1. Ag1 Al2 Au2 Cu1 In2 Te8 (space group #5): r²SCAN+D3(BJ) electron band mass 0.06 m₀
2. Al2 Mn2 V3 (space group #166), (10-11) face, t_film = 7.0 Å: GGA-PBEsol vacuum work function 4.43 eV
3. Nb2C (diniobium carbide) (space group #164): GGA-PBEsol atomic volume 13.8 Å^3/atom
4. Pt1 S6 Se2 Sn3 (space group #156), point defect Sb_Se (next to 3 Pt), on 1 of 6 sublattice sites: LDA (remark: doubtful: it includes the strain energy of another functional's geometry) ΔE_sub 0.81 eV
5. NbPd2Al3 (space group P4/mmm), (101) surface, 11.3 Å film: LDA (remark: doubtful) DOS within ~0.2 eV of E_F 0.468 states/eV per atom
6. Ga3 Mn1 Y2 (space group #194), (10-10) face, t_film = 4.8 Å: GGA-PBEsol (remark: doubtful) DOS within ~0.2 eV of E_F 0.736 states/eV per atom
7. BaNiO3 (barium nickelate) (space group #186), point defect Cu_Ni, on 1 of 6 sublattice sites: HSE calculated HOMO-LUMO gap 1.081 eV, total spin magnetic moment of the cell 1 μ_B, maximum spin magnetic moment on a single atom 0.419 μ_B
8. Ag3 Au2 (space group #71), (010) face, t_film = 4.1 Å: r²SCAN (remark: doubtful) vacuum work function 4.69 eV
9. Ge1 Si2 (space group #141), (100) face, slab thickness 7.8 Å, H-passivated: GGA-PBEsol calculated direct band gap 1.105 eV
10. Al1 As1 B2 P2 (space group #4), point defect Va_P[0] (next to 4 B), 48-atom supercell: r²SCAN total spin magnetic moment of the cell 1 μ_B, maximum spin magnetic moment on a single atom 0.331 μ_B
11. Ag1 Au1 Cs3 I1 (space group #15): HSE average distance from Au to its 6 nearest neighbors 3.802 Å, average distance from Ag to its 6 nearest neighbors 3.893 Å
12. Co4 Cu1 Ru3 (space group #8): r²SCAN magnetic moment per atom 0.94 μB/atom
13. Cu1 Sc1 Se4 Zr1 (space group #74), point defect Hf_Sc, on 1 of 4 sublattice sites: GGA-PBEsol calculated HOMO-LUMO gap 0.000 eV
14. CaRu4Sn6 (space group I-42m), Ga substituting for Sn (site 1 of 2), 1 in 18: r²SCAN DOS within ~0.4 eV of E_F 0.712 states/eV per atom
15. Ti2NbIn (space group Fm-3m), Pb substituting for In, 1 in 8: r²SCAN+SOC ΔE_sub 0.29 eV
16. SrGaN (space group P4/nmm), (100) surface, 7.5 Å film: HSEsol (remark: doubtful: this k-mesh is coarse for a metal) vacuum work function 2.27 eV